Simulation summary

## amorphous Ga-Zn oxide (Ga:Zn = 1:1), Zn atom (bonded to 4 O at 1.89 to 2.08 Å), defect-free, quenched sample 3
r2SCAN results
remark: such values missed their lab check; a learned potential made the glass; the sign means little, as η is near 1
quadrupole coupling C_Q of ⁶⁷Zn: 18.2 MHz
field-gradient asymmetry η: 0.95

## amorphous mixed oxide of indium, gallium and zinc in the atomic proportions 5:1:6, O atom (bonded to 1 Ga and 2 Zn; 3.09 Å from the defect) at an O vacancy (charge +2; the missing O was bonded to 3 In and 1 Ga; nearest metals In at 2.4 Å, In at 2.5 Å, Ga at 2.6 Å, In at 2.8 Å and Zn at 3.4 Å)
r2SCAN results
remark: not checked against measurements; a learned potential made the glass; without the cell's charged background, about 0.2 eV higher per unit of positive charge; with the core hole its sign may differ
initial-state O 1s binding-energy shift (relative to its element's mean in the defect-free film): 0.30 eV
initial-state O 1s binding-energy shift (relative to the same atom without the defect): 0.29 eV

## amorphous mixed oxide of indium, gallium and zinc in the atomic proportions 5:1:3, Zn atom (bonded to 5 O; 3.73 Å from the defect) at an O vacancy holding one H (charge -1; as H on metal; the missing O was bonded to 2 In and 2 Zn; nearest metals Zn at 1.7 Å, Zn at 2.0 Å, In at 2.3 Å, In at 2.4 Å and Ga at 3.5 Å)
r2SCAN results
remark: not checked against measurements; a learned potential made the glass; it may ionize in a larger cell; metals trap two of the electrons, and in HSE06 such forms are almost never as stable as charge +1; without the cell's charged background, about 0.2 eV higher per unit of positive charge; with the core hole its sign may differ
initial-state Zn 1s binding-energy shift (relative to its element's mean in the defect-free film): -0.05 eV
initial-state Zn 1s binding-energy shift (relative to the same atom without the defect): 0.02 eV

## intermediate of the gas-phase ligand exchange WOF4 + Al(N(CH3)2)3 → WO(N(CH3)2)F3 + Al(N(CH3)2)2F, singlet, with both the old and the new bonds
ωB97X-D3(BJ) results
entropy at 298 K and 1 bar relative to the separated reactants: -187.2 J/(mol K)
total Hirshfeld charge on the first reactant's atoms: -0.08 e

## CdI2-type ZnI2 antiparallel bilayer on the sliding pathway from AbC AcB to AbC BaC, sites lettered from the bottom, anions in capitals
r2SCAN+rVV10 results
remark: not checked against measurements; rough, as the fitted sliding curve is poor
energy of a shear domain wall (Frenkel-Kontorova model): 0.379 eV/nm
energy of a tensile domain wall (Frenkel-Kontorova model): 0.719 eV/nm
width of a tensile domain wall (Frenkel-Kontorova model): 5.57 nm

## zircon-type HfSiO4, substitutional manganese on the hafnium site, charge -1, spin 2, about C2v symmetry, nucleus: Hf with 8 O at 2.01 to 2.28 Å, 3.64 Å from the atom with the most spin, mean of 2 alike
DD-PBE0 on HSE06 geometries results
net spin on the atom (in its Voronoi cell): 0.003 electrons

## Ni (space group Fm-3m), in tension along [211], other stresses relaxed
PBEsol results
true tensile stress (at 1% tensile strain): 2.92 GPa
true tensile stress (at 2.5% tensile strain): 6.94 GPa
true tensile stress (at 5% tensile strain): 12.7 GPa
true tensile stress (at 7.5% tensile strain): 17.3 GPa

## adlayer of NiCp on Al-terminated Ni2Al3(10-11), 1.21 nm² cell
optB88-vdW//rev-vdW-DF2 results
remark: not checked against measurements; a forced packing, past saturation
mean formation energy per adsorbate (5.0 per nm², against Ni(s), CH4(g) and H2(g)): 5.06 eV

## wurtzite AlN (space group P63mc), substitutional carbon on the nitrogen site, charge +5, C relaxed off the site, like an interstitial beside a vacancy, no free-carrier scattering, 1e20 defects/cm³, averaged over directions
r2SCAN + T-matrix and Boltzmann transport results
remark: this method missed its lab check on dopants that give free carriers; the defect's scattering is probably a little low
lattice thermal conductivity at 300 K (free paths limited by boundaries to 20 nm): 20.2 W/(m K)
lattice thermal conductivity at 300 K (free paths limited by boundaries to 100 nm): 34.1 W/(m K)
lattice thermal conductivity at 300 K (free paths limited by boundaries to 1000 nm): 54.3 W/(m K)

## 4H-SiC (space group P63mc), vanadium (V, which isn't a vacancy) on Si's site next to interstitial H, 4H polytype, charge -1, nearly C3v symmetry, local vibrational mode: the highest of 3, mainly a stretch of V-H
r2SCAN results
share of the mode's kinetic energy (on the defect's H): 0.98
angle of the motion from the c axis (for the defect's H): 2 degrees

## excess sulfur atom in a-TiN, mean over cells, no tunneling
RPBE + harmonic transition-state theory on rescaled r2SCAN geometries and vibrations results
remark: not checked against measurements; a site's energy may be too low, if the glass itself settled; a most stable site has a host atom moved to another place, and a lower one may have been missed; an unconverged hop may be higher; one hop may have a higher saddle; mostly host atoms move at a saddle, so the prefactor is poor; for H in metallic glasses such barriers are mostly above the measured ones; a learned potential made the glass; may be off by several orders of magnitude
log10 of the diffusivity in m²/s (25 °C): -83.6
log10 of the diffusivity in m²/s (100 °C): -68.2
log10 of the diffusivity in m²/s (400 °C): -40.9

## a-InGaZnO4 (cooling rate 3 K/ps), O atom (neighbours Zn at 2.06 Å (which has 4 O), In at 2.11 Å (6 O), In at 2.23 Å (6 O), In at 2.29 Å (6 O)), defect-free, quenched sample 8, 1 eV broadening, energy scale calibrated to ZnO's measured peak
LAK with a full core hole on r2SCAN geometries results
remark: not checked against measurements; a learned potential made the glass
peak cross-section of the O K-edge absorption (1st of 4 peaks): 1.04 Mb
peak cross-section of the O K-edge absorption (2nd of 4 peaks): 0.68 Mb
peak cross-section of the O K-edge absorption (3rd of 4 peaks): 0.69 Mb
peak cross-section of the O K-edge absorption (4th of 4 peaks): 0.37 Mb

## monoclinic ZrO2 (space group P21/c), Y on Zr's site next to a vacancy of O, in its lowest form at each charge
HSE06 results
remark: the supercell may bias an open shell's anisotropy; not checked against measurements
transition level above the valence band top at a hydrostatic volume change of -1.5% (0/-1): 4.524 eV
transition level above the valence band top at a hydrostatic volume change of +1.5% (0/-1): 4.507 eV
transition level above the valence band top at -2% biaxial strain in the (001) plane (0/-1): 4.627 eV
transition level above the valence band top at +2% biaxial strain in the (001) plane (0/-1): 4.453 eV
transition level above the valence band top at -1% strain under uniaxial stress along [100] (0/-1): 4.533 eV
transition level above the valence band top at +1% strain under uniaxial stress along [100] (0/-1): 4.486 eV

## hydroxylated α-cristobalite SiO2(101) (single silanols, 4.9 OH/nm²), reaction O-WCl5* + NH3 → O-WCl4(NH2)* + HCl (co-reactant's ligand exchange; following O-H* + WCl6 → O-WCl5* + HCl; the grafted W is bonded to one O of the surface), 1.63 nm² cell
transition-state theory on HSE06-D3(BJ)//r2SCAN+rVV10 with a ωB97M-V cluster correction results
remark: r2SCAN+rVV10 missed its lab check on barriers; this method's largest rise lies between other states
log10 of the rate constant of crossing the barrier in s⁻¹ (from the adsorbed state, 300 °C): 3.9
log10 of the rate constant of crossing the barrier in s⁻¹ (from the adsorbed state, 400 °C): 5.2

## reaction Ir(EtCp)(cod)* → Ir(cyclo[CCH2CH2CHCHCH2CH2CH])(EtCp)* + H* on Ir(111) precovered with 5.6 CO per nm², 1.61 nm² cell, cod: 1,5-cyclooctadiene
RPBE//rev-vdW-DF2 results
remark: the barrier may be too high, as the path starts above the reactants' lowest state; the reactant is unbound in this method, so this means little
activation barrier from the adsorbed reactant: 2.14 eV

## amorphous In-Zn oxide (In:Zn = 5:1), In atom (bonded to 6 O; 3.58 Å from the defect) at an O vacancy (charge 0; the missing O was bonded to 3 In; nearest metals In at 1.8 Å, In at 1.9 Å, In at 2.2 Å, Zn at 3.4 Å and Zn at 3.5 Å)
LAK on r2SCAN geometries results
remark: such values missed their lab check, which had only other elements; a learned potential made the glass; it may ionize in a larger cell; includes a lasting rearrangement of the glass
quadrupole coupling C_Q of ¹¹⁵In: -269 MHz

## decomposition of Al(CH3)2Cl* to Al(CH3)2* + Cl* over Al/Rh-terminated RhAl(110) in the presence of coadsorbed CH3 (7.9 nm⁻²), 1.01 nm² cell
r2SCAN+rVV10//rev-vdW-DF2 results
remark: the same calculation in rev-vdW-DF2 missed its lab check on clean surfaces' barriers; the saddle has no imaginary mode on a rigid slab; the layer rearranges into a higher form than its reference, and a lower one may exist
activation barrier from the adsorbed reactant: 2.23 eV
energy of the transition state relative to the gas-phase reactant: 1.50 eV

## free-standing rutile (P42/mnm) GeO2(101) slab with 6 cation layers, 2×1 cell, with 1 × (O replaced by 2 F) on each face per 46 Å² cell
r2SCAN+rVV10 results
remark: not checked against measurements
spacing between cation layers 1 and 2 (counted from the surface, mean of both faces): 2.406 Å
spacing between cation layers 2 and 3 (counted from the surface, mean of both faces): 2.411 Å
spacing between cation layers 3 and 4 (counted from the surface, mean of both faces): 2.408 Å

## the aqueous equilibrium [TeO(OH)2(H2O)] + C4H6O6 ⇌ [Te(C4H4O6)(OH)2] + 2 H2O, ligand, in any protonation state: L-tartrate
PBE0-D3(BJ)/SMD//B3LYP-D4 with no outer waters results
remark: not checked against measurements, and ωB97M-V/SMD's mean absolute error on binding constants is 9.3 log units
log10 of the equilibrium constant at 25 °C: 6.9

## inward diffusion of Cl at the Ni/Si-terminated NiSi(111) surface, axes b < a < c, 1.3 Cl atoms/nm², from its most stable site on the surface to that 2.15 to 4.3 Å deep
RPBE on rescaled rev-vdW-DF2 geometries results
remark: not checked against measurements; a whole plane shifted sideways, so it may depend on the slab's size; the saddle leads to a state with a displaced host atom
overall barrier (without zero-point energy): 6.95 eV

## Ru (space group P63/mmc), ordered alloy with V substituting for 1 of 16 Ru atoms, neutral Ru15V cell of symmetry P-6m2, in tension along [0001], other stresses relaxed
RPBE results
remark: not checked against measurements; earlier instabilities weren't tested; the pure host has one before its peak
ideal tensile strength (first peak of the true stress): 37.4 GPa
engineering tensile strain at the peak stress: 11.2 %
change in the ideal tensile strength from the pure host's: -6.0 %

## near-interface V_O–H complex for Al-doped HfO2/SiO2 on Si(001), 0.5 Å into the amorphous SiO2 from interface 2, the first interface of SiO2 with HfO2
HSE06 results
remark: one site in one model; includes a wider rearrangement of the stack; not checked against measurements
binding energy (positive if bound) relative to interstitial H 2.4 Å into the amorphous SiO2 (Fermi level at the VBM of Si): 0.30 eV
binding energy (positive if bound) relative to interstitial H 2.4 Å into the amorphous SiO2 (Fermi level at mid-gap of Si): -0.50 eV

## short-circuited metal-insulator-metal stack (metal: Al(111), insulator: wurtzite Al0.67Sc0.33N(0001)), 8 cation planes thick, ordered alloy with zigzag chains of the rarer cation, fcc Al strained to fit the film, abrupt single-domain model, polarized from bottom to top, with one N vacancy in the layer of cation plane 3 from the bottom, one per 55 Å², neutral cell
r2SCAN+rVV10 results
remark: not checked against measurements; an electrode reconstructed
distance from the emptied site to the nearest Sc (after relaxation): 2.07 Å
distance from the emptied site to the nearest Al (after relaxation): 1.90 Å

## hydroxylated wurtzite ZnO(0001) with 5.6×10¹⁴ cm⁻² bridging OH groups, reaction O-H* + SnBr4 → O-SnBr3* + HBr (first ligand exchange), 1.08 nm² cell
r2SCAN+rVV10 results
remark: this method missed its lab check on barriers; a higher saddle may lie on the way; the path ends above the lowest product, and the step's own rise may be far lower; the polar slab has an unscreened field; the saddle covers only a later part of the step; the saddle may be that of another motion
overall barrier (largest rise from any state to a later one, desorption included): 2.74 eV